MACE-MPA-0 (machine-learned potential) predicts that Al4As3GaSb2 (I-4m2, #119) has a G_Hill of 29.12 GPa, a VRH-averaged elastic modulus E of 76.01 GPa, an elastic stiffness coefficient c11 of 109.0 GPa, an elastic stiffness coefficient c12 of 29.33 GPa, an elastic stiffness coefficient c13 of 54.46 GPa and an elastic stiffness coefficient c33 of 90.99 GPa. SevenNet-l3i5 (machine-learned potential) predicts that CoCs2F6Li (P-3m1, #164) has a G_Hill of 8.83 GPa, a VRH-averaged elastic modulus E of 23.54 GPa, an elastic stiffness coefficient c11 of 38.63 GPa, an elastic stiffness coefficient c12 of 17.03 GPa, an elastic stiffness coefficient c13 of 7.69 GPa and an elastic stiffness coefficient c33 of 71.24 GPa. MACE-MPA-0 (machine-learned potential) gives CoHfNiSi2 (Cccm, #66) a G_Hill of 86.77 GPa, a VRH-averaged elastic modulus E of 222.9 GPa, a Poisson's ratio νH in the Hill approximation of 0.284, a longitudinal sound velocity vl (polycrystalline) of 5.782 km s⁻¹, a shear sound speed (polycrystalline) of 3.173 km s⁻¹ and a Debye temperature from elastic constants of 441.5 K. PET-MAD-S 1.6 (machine-learned potential) predicts that AuCu2GeTe4 (I-42m, #121) has a G_Hill of 19.96 GPa, a VRH-averaged elastic modulus E of 53.52 GPa, an elastic stiffness coefficient c11 of 70.50 GPa, an elastic stiffness coefficient c12 of 50.38 GPa, an elastic stiffness coefficient c13 of 47.82 GPa and an elastic stiffness coefficient c33 of 70.71 GPa.